rev-vdW-DF2 predicts that SiH₄ adsorbed on Si-terminated TaSi₂(101̄2) precovered with 7.9 Br per nm² (periodic surface cell of 1.53 square nanometres) (remark: the surface itself rearranges; it may split as it lands; the layer has a lower arrangement that the search missed; may include a further rebuilding of the surface) has a Si–H bond length in the adsorbate of 1.49 angstrom.